According to r2SCAN, Y4CNS2 [P2/m] (+0.8% biaxial strain in the (001) plane) has a longest N–neighbour distance in the first coordination sphere of 2.520 Å and an out-of-plane strain ε⊥ for the (001) orientation of -0.490 %.

At the r2SCAN+rVV10 level, C18H4I4N4S4 [No. 2] (at 6 GPa) shows a longest N–neighbour distance in the first coordination sphere of 1.361 Å and a volumetric change of -19.80 %.